Task: estimate the LDA result for PtNi7 (P-6m2, No. 187).
Answer: lowest optical phonon frequency at Γ (imaginary shown as negative) 112.9 cm⁻¹

Q: What does PET-OMat-S (machine-learned potential) give for Pb2BiTaO6 (Pmm2, No. 25)?
A: The lowest optical phonon frequency at Γ (imaginary shown as negative) is -122.9 cm⁻¹.

Q: What does HSE06+D3(BJ) give for SbO2IF8 (P2_1/c, No. 14) (pressurized to 4 GPa)?
A: The lowest optical phonon frequency at Γ (imaginary shown as negative) is 54.58 cm⁻¹.

Q: What does PBEsol give for CaRuCuSi2 (I-4m2, No. 119)?
A: The lowest optical phonon frequency at Γ (imaginary shown as negative) is 160.5 cm⁻¹.